α-cristobalite SiO2(101) with 4.9 single silanols per nm², band of the O-H stretch of weakly hydrogen-bonded OH bonded to Si (mixed with the O-H stretch of weakly hydrogen-bonded OH bonded to Hf and Si; one mode per cell) at the reacting site after the step O-HfBr3* + H → O-HfBr2* + HBr (earlier: HfBr4 binds at O-H and loses Br as HBr), 1.6 nm² cell
functional: DFT (PBEsol)
remark: the product may have lower forms
average length of the bonds undergoing the stretching vibration: 0.989 Å

gaseous Ga(SiH3)2, name: bis(silyl)gallium
functional: binary-encounter-Bethe (BEB) theory on G0W0 levels//ωB97X-D3(BJ)
remark: this method missed its lab check
maximum total electron-impact ionization cross section: 13.6 Å²